[RPBE] pentamolybdenum trisilicide [I4/mcm, no. 140], vacancy-N pair (v_Mo–Nᵢ), vacancy on the 16k Mo site, in a hole beside the vacant site (remark: not checked against measurements): formation energy relative to that of N's most stable site (extreme Mo-rich limit, where a native defect costs no energy) = 1.66 eV, formation energy relative to that of N's most stable site (extreme Si-rich limit, where a native defect costs no energy) = 0.69 eV, formation energy relative to that of N's most stable site (chemical potentials midway between their two extremes) = 0.83 eV
[RPBE] Ru₂Si [Pnma, no. 62], N substituting for Si in an off-center position (remark: not checked against measurements): formation energy relative to that of N's most stable site (extreme Ru-rich limit, where a native defect costs no energy) = 0.08 eV, formation energy relative to that of N's most stable site (extreme Si-rich limit, where a native defect costs no energy) = 1.38 eV, formation energy relative to that of N's most stable site (chemical potentials midway between their two extremes) = 0.73 eV